MACE-MPA-0+D3(BJ) (machine-learned potential) gives Ag2HgSiTe4 [I-42m] a C44 of 15.09 GPa, a Poisson's ratio (Voigt–Reuss–Hill average) of 0.388, a longitudinal sound speed in the polycrystalline material of 2.968 km s⁻¹, an aggregate shear-wave velocity VS of 1.271 km s⁻¹ and a Debye temperature from elastic constants of 136.0 K.

MACE-MPA-0 (machine-learned potential) gives orthorhombic Ge3Si5 [Cmm2] (-0.8% uniaxial strain along [010]) an average volume per atom of 21.3 A^3/atom.